Computed values

According to HSE06 ΔSCF on r2SCAN geometries, a Ga atom (neighbours O at 1.79, 1.82, 1.88 and 1.90 Å; nearest metal In at 2.96 Å; 3.01 Å from the defect) at interstitial H (charge +1; as a hydroxyl; nearest metals In at 2.6 Å, Ga at 2.6 Å, In at 3.0 Å, Ga at 3.0 Å and Zn at 3.5 Å) in InGaZnO₄ in a low-density amorphous state at 5.53 g/cm³ (remark: not checked against measurements; a learned potential made the glass; includes a lasting rearrangement of the glass; without the cell's charged background, about 0.2 eV higher per unit of positive charge) has a Ga 2p core-level binding energy shift relative to the Ga average in the defect-free film of -0.11 eV.